ordered Mg0.25Zn0.75S [Pm, monoclinic] by r2SCAN meta-GGA (remark: signs depend on the cell's orientation) => electro-optic coefficient r11 1.23 pm/V, electro-optic coefficient r33 -0.83 pm/V, electro-optic coefficient r42 0.76 pm/V, electro-optic coefficient r21 -0.72 pm/V, electro-optic coefficient r23 0.68 pm/V, electro-optic coefficient r62 -0.66 pm/V
AsPS3 [Ima2, orthorhombic] by r2SCAN+rVV10 => calculated E_gap 1.85 eV
Dy3CuSiS7 [P63] by r2SCAN meta-GGA (remark: signs depend on the cell's orientation) => piezoelectric constant e14 -0.08 C/m², piezoelectric constant e15 -0.29 C/m², piezoelectric constant e31 -0.43 C/m², piezoelectric constant e33 1.51 C/m²
Cs2LiIr(CN)6 [Fm-3m, cubic] by r2SCAN meta-GGA (remark: has imaginary modes; without LO-TO splitting) => highest optical phonon frequency at Γ 2243 cm-1
LaIr2Si2 [P4/nmm] by r2SCAN meta-GGA => ω_p 4.0 eV, RMS Fermi speed 0.45 ×10⁶ m/s, spin-summed Fermi-level DOS 0.53 per eV per atom, electron–phonon mass-enhancement parameter λ 0.62, λ_tr 0.66, energy below which phonons contribute 50% of the transport coupling constant λ_tr 12 meV
Na5Eu4Si4O16F [I-4, tetragonal] by r2SCAN meta-GGA => phonon free energy at 50 K 69 meV atom⁻¹, phonon free energy at 100 K 67 meV atom⁻¹, phonon free energy at 200 K 56 meV atom⁻¹, phonon free energy at 298 K 37 meV atom⁻¹, phonon free energy at 600 K -55 meV atom⁻¹, phonon free energy at 1000 K -233 meV atom⁻¹
scandium nickel germanide ScNiGe [Pnma, orthorhombic] by r2SCAN meta-GGA => plasma frequency along the a axis 3.2 eV, plasma energy ħω_p in the b direction 4.5 eV, c-axis plasma frequency 2.8 eV
Li2TaNbO6 [P4mm], holes by HSE06 + spin-orbit coupling => 300 K Seebeck coefficient when doped to 1e+18 carriers per cubic centimeter 720 uV/K, 300 K Seebeck coefficient when doped to 1e+19 carriers per cubic centimeter 522 uV/K, 300 K Seebeck coefficient when doped to 1e+20 carriers per cubic centimeter 323 uV/K, 300 K Seebeck coefficient when doped to 1e+21 carriers per cubic centimeter 129 uV/K
ordered Ba0.25Sr0.75CoO3 [P1, triclinic] by r2SCAN+U and PBEsol+U => highest LO frequency of the IR-active modes 683 cm-1
Cs-Ga compound CsGa3 [I-4m2, tetragonal], electrons as charge carriers by HSE06 + spin-orbit coupling => 900 K Seebeck coefficient when doped to 1e+18 carriers per cubic centimeter 36 uV/K, 900 K Seebeck coefficient when doped to 1e+19 carriers per cubic centimeter -103 uV/K, 900 K Seebeck coefficient when doped to 1e+20 carriers per cubic centimeter -220 uV/K, 900 K Seebeck coefficient when doped to 1e+21 carriers per cubic centimeter -94 uV/K
KGdGeS4 [P21, monoclinic] by r2SCAN+rVV10 => mean on-site interatomic force constant (IFC) for K 25 N/m, mean on-site interatomic force constant (IFC) for Gd 122 N/m, mean on-site interatomic force constant (IFC) for Ge 285 N/m, mean on-site interatomic force constant (IFC) for S 127 N/m
ordered HgSe0.5S0.5 [I-42d, tetragonal] by r2SCAN+rVV10 => cell volume per atom 27.2 Å3/atom
cesium gadolinium telluride CsGdTe4 [P4/nbm, tetragonal], evaluated at temperature T = 300 K by r2SCAN+rVV10 => median velocity of phonons carrying heat along the worst-conducting direction 1.0 km/s, median τ_ph (heat carriers, lowest-κ direction) 20 ps
zinc nickel fluoride ZnNiF5 [C2/c, monoclinic] by r2SCAN+U and HSE06 => frequency of the most intense IR-active phonon 630 cm-1, maximum IR mode intensity 581 km/mol, total infrared absorption intensity 1797 km/mol, highest LO frequency of the IR-active modes 720 cm-1
nickel indium fluoride NiInF6 [P-1, triclinic] by r2SCAN+U => Ni root mean square displacement (1D RMSD) at 0 K 0.038 Å, In root mean square displacement (1D RMSD) at 0 K 0.036 Å, F root mean square displacement (1D RMSD) at 0 K 0.063 Å
primitive tetragonal DyRh4B4 by r2SCAN meta-GGA => mean on-site interatomic force constant (IFC) for Dy 107 N/m, mean on-site interatomic force constant (IFC) for Rh 210 N/m, mean on-site interatomic force constant (IFC) for B 145 N/m
ordered Cd0.5Zn0.5Te0.5Se0.5 [Cc, monoclinic], electrons as charge carriers by HSE06 + spin-orbit coupling => 900 K Seebeck coefficient when doped to 1e+18 carriers per cubic centimeter -365 uV/K, 900 K Seebeck coefficient when doped to 1e+19 carriers per cubic centimeter -181 uV/K, 900 K Seebeck coefficient when doped to 1e+20 carriers per cubic centimeter -61 uV/K
FeGeF6 [P-1, triclinic], evaluated at temperature T = 300 K by r2SCAN+U => median MFP of heat-carrying phonons 14 nm, median speed of heat-carrying phonons 2.7 km/s, median phonon scattering time for heat-carrying modes 5.0 ps
Ca3Te2Se [Immm, orthorhombic], evaluated at temperature T = 600 K by r2SCAN+rVV10 => median MFP of heat-carrying phonons 23 nm, median speed of heat-carrying phonons 2.2 km/s, median phonon scattering time for heat-carrying modes 10 ps
zinc indium tin oxide ZnIn2SnO6 [R3, rhombohedral] by r2SCAN meta-GGA => ordinary refractive index 2.107, refractive index n_c (E ∥ c) 2.055
magnesium vanadium oxide Mg6VO8 [Fm-3m, cubic] by r2SCAN+U and HSE06 => frequency of the most intense IR-active phonon 406 cm-1, maximum IR mode intensity 5421 km/mol, total infrared absorption intensity 10102 km/mol, highest LO frequency of the IR-active modes 737 cm-1
Zr-Al compound Zr4Al3 [P6/mmm, hexagonal] by r2SCAN meta-GGA => plasma frequency along the a axis 3.3 eV, c-axis plasma frequency 5.0 eV
BaCaAl4O8 [P-31m], holes by HSE06 + spin-orbit coupling => 600 K Seebeck coefficient when doped to 1e+18 carriers per cubic centimeter 805 uV/K, 600 K Seebeck coefficient when doped to 1e+19 carriers per cubic centimeter 607 uV/K, 600 K Seebeck coefficient when doped to 1e+20 carriers per cubic centimeter 409 uV/K, 600 K Seebeck coefficient when doped to 1e+21 carriers per cubic centimeter 217 uV/K
Cu3MnSe2S2 [C2, monoclinic], evaluated at temperature T = 300 K by r2SCAN meta-GGA (remark: metallic, and in good metals electrons carry most of the heat; the lattice part leaves out scattering by electrons, so may be too high) => lattice thermal conductivity 3.8 W/(m K), lattice thermal conductivity κ_l in the absence of isotopic disorder 3.8 W/(m K), κ_lat (grain size 100 nm) 2.2 W/(m K), phononic thermal diffusivity 1.9 mm²/s, volumetric specific heat at constant volume 2.00 MJ/(m³ K), heat-capacity-weighted anharmonic linewidth (% of frequency) 2.7
La2O2(SeO3) [Pc] by r2SCAN meta-GGA (remark: signs depend on the cell's orientation) => electro-optic coefficient r21 0.21 pm/V, electro-optic coefficient r23 0.14 pm/V, electro-optic coefficient r42 0.03 pm/V, electro-optic coefficient r62 0.01 pm/V
La2O3 [R-3c], holes by r2SCAN + spin-orbit coupling => 900 K Seebeck coefficient when doped to 1e+18 carriers per cubic centimeter 840 uV/K, 900 K Seebeck coefficient when doped to 1e+19 carriers per cubic centimeter 641 uV/K, 900 K Seebeck coefficient when doped to 1e+20 carriers per cubic centimeter 443 uV/K, 900 K Seebeck coefficient when doped to 1e+21 carriers per cubic centimeter 244 uV/K
CsTeF5 [Pnma, orthorhombic], electrons as charge carriers by HSE06 + spin-orbit coupling => maximum PF/τ at 300 K 4.1 ×10¹⁰ W/(m K² s), maximum PF/τ at 600 K 11 ×10¹⁰ W/(m K² s), maximum PF/τ at 900 K 16 ×10¹⁰ W/(m K² s)
zinc manganese gallium sulfide ZnMnGa4S8 [P-4, tetragonal], evaluated at temperature T = 600 K by r2SCAN meta-GGA => phonon frequency below which 50% of the heat is carried for a grain size of 100 nm 56 cm-1, phonon frequency below which 90% of the heat is carried for a grain size of 100 nm 92 cm-1
potassium copper selenide KCuSe [P63/mmc, hexagonal] by r2SCAN meta-GGA => static ε_r 9.6
Ba2LaSbO6 [C2/m], electrons by r2SCAN + spin-orbit coupling => 300 K Seebeck coefficient when doped to 1e+18 carriers per cubic centimeter -440 uV/K, 300 K Seebeck coefficient when doped to 1e+19 carriers per cubic centimeter -248 uV/K, 300 K Seebeck coefficient when doped to 1e+20 carriers per cubic centimeter -108 uV/K, 300 K Seebeck coefficient when doped to 1e+21 carriers per cubic centimeter -51 uV/K
ordered Mg0.75Cd0.25O [Pmn21, orthorhombic] by r2SCAN meta-GGA (remark: signs depend on the cell's orientation) => lattice contribution to the linear electro-optic coefficient r33 -2.04 pm/V, lattice contribution to the linear electro-optic coefficient r13 0.78 pm/V, lattice contribution to the linear electro-optic coefficient r23 0.75 pm/V, lattice contribution to the linear electro-optic coefficient r42 0.62 pm/V, lattice contribution to the linear electro-optic coefficient r51 0.56 pm/V
Zr3O3N2 [Cmcm], at 600 K by r2SCAN meta-GGA => median MFP of heat-carrying phonons 37 nm, median speed of heat-carrying phonons 3.6 km/s, median phonon scattering time for heat-carrying modes 8.7 ps